Simulation summary

Within HSE06, rhombohedral TaLaBa2O6 in R-3, rhombohedral is found to have a calculated VBM–CBM gap of 5.19 eV.
Within r2SCAN+rVV10, KSnBr3 in R3c is found to have a net magnetization of 0.00 μ_B/atom.
tetragonal tantalum pentoxide in I41/amd, tetragonal was studied in r²SCAN, where its E_f equals -3.09 eV atom⁻¹. In experiments on Ta2O5 (phase not stated), the formation enthalpy is -2060 kJ/mol.
Within r²SCAN, trigonal Bi2ScLi3 in P-3m1, trigonal is found to have a K0 of 43 GPa.
Within r²SCAN, hexagonal CoWP in P-62m, hexagonal is found to have a calculated VBM–CBM gap of 0.00 eV.
tetragonal AgKO in I4/mmm, tetragonal was studied in r²SCAN, where its ρ equals 4.11 g/cc and its E_coh equals 3.07 eV atom⁻¹. Measurements on AgKO (tetragonal, I-4) find a density of 4.01 g/cm³ (directly measured density).
tetragonal MoOsLiO6 in P-421m, tetragonal was studied in r²SCAN, where its V/N equals 10.8 Å3/atom.
orthorhombic IrEuGe in Pnma, orthorhombic was studied in r²SCAN, where its largest local moment equals 6.68 μ_B, its saturation magnetisation μ_0M_s equals 0.00 T, its modulus of the electron spin polarization P(EF) equals 0.0 % and its energy gain of the FM state over the most stable alternative spin configuration equals -3 meV per magnetic atom.